Relaxed structures from a DFT study of the gas-phase ligand exchange Ti(CH3CH(CH3)O)4 + SiH2Cl2 → Ti(CH3CH(CH3)O)3Cl + SiH2ClOCH(CH3)2

They can include metastable forms and fragments. Learned potentials proposed many of the starting structures.

The products' complex (12 C, 2 Cl, 30 H, 4 O, 1 Si and 1 Ti atoms, singlet), relaxed in ωB97X-D3(BJ):
50
pbc="F F F"
Ti -0.266 0.351 -0.242
C -2.121 -3.313 -0.017
H -2.93 -2.848 -0.601
H -1.473 -3.877 -0.707
H -2.569 -4.019 0.699
C -1.313 -2.251 0.717
H -1.98 -1.687 1.392
C -0.157 -2.828 1.522
H 0.387 -2.024 2.04
H 0.544 -3.355 0.855
H -0.527 -3.54 2.276
O -0.8 -1.334 -0.249
C -0.129 1.399 3.765
H -0.049 0.355 4.108
H -0.576 1.996 4.574
H 0.885 1.781 3.576
C -0.992 1.477 2.512
H -1.037 2.521 2.151
C -2.41 0.972 2.745
H -2.391 -0.062 3.125
H -2.983 1.002 1.807
H -2.923 1.604 3.487
O -0.387 0.712 1.476
C -1.754 -0.81 -3.171
H -2.392 -0.237 -2.482
H -1.508 -1.775 -2.707
H -2.328 -0.999 -4.091
C -0.492 -0.049 -3.542
H 0.098 -0.669 -4.227
C -0.759 1.299 -4.192
H -1.336 1.951 -3.522
H -1.328 1.152 -5.123
H 0.189 1.794 -4.45
O 0.339 0.144 -2.355
C 2.832 -0.059 1.517
H 2.93 -1.067 1.088
H 1.952 -0.038 2.175
H 3.727 0.151 2.122
C 2.698 0.972 0.406
H 3.6 0.923 -0.23
C 2.524 2.402 0.895
H 3.379 2.703 1.52
H 2.457 3.091 0.039
H 1.604 2.498 1.49
O 1.602 0.629 -0.455
Cl -1.802 1.913 -0.815
Si 2.037 0.303 -2.327
H 2.836 -0.839 -1.835
H 2.607 1.666 -2.339
Cl 2.486 -0.083 -4.398

The reactants' complex (12 C, 2 Cl, 30 H, 4 O, 1 Si and 1 Ti atoms, singlet), relaxed in ωB97X-D3(BJ):
50
pbc="F F F"
Ti 0.112 0.608 0.277
C 2.165 -0.291 3.275
H 1.391 -0.004 4.004
H 1.837 -1.21 2.763
H 3.094 -0.512 3.824
C 2.383 0.827 2.26
H 2.71 1.737 2.797
C 3.437 0.471 1.216
H 4.415 0.299 1.692
H 3.542 1.283 0.481
H 3.15 -0.445 0.674
O 1.152 1.148 1.637
C -1.022 -2.289 -1.471
H -2.082 -2.046 -1.31
H -0.961 -3.254 -1.998
H -0.575 -1.512 -2.112
C -0.286 -2.357 -0.139
H -0.773 -3.12 0.494
C 1.188 -2.713 -0.294
H 1.302 -3.7 -0.769
H 1.681 -2.744 0.69
H 1.697 -1.963 -0.92
O -0.417 -1.119 0.556
C 0.162 1.772 -3.154
H -0.354 2.484 -2.492
H -0.537 0.956 -3.4
H 0.431 2.291 -4.087
C 1.403 1.212 -2.469
H 2.097 2.043 -2.246
C 2.132 0.176 -3.317
H 1.462 -0.669 -3.547
H 3.01 -0.213 -2.78
H 2.471 0.618 -4.267
O 1.046 0.619 -1.235
C -3.399 2.202 1.157
H -3.437 1.26 1.726
H -2.915 2.969 1.78
H -4.433 2.521 0.948
C -2.626 2.006 -0.142
H -2.625 2.957 -0.707
C -3.219 0.907 -1.015
H -3.224 -0.047 -0.466
H -4.254 1.152 -1.3
H -2.627 0.781 -1.935
O -1.273 1.715 0.161
Cl -2.094 -1.382 4.898
Si -1.516 -1.314 2.914
H -0.451 -2.318 2.81
H -1.2 0.101 2.692
Cl -3.171 -1.891 1.846
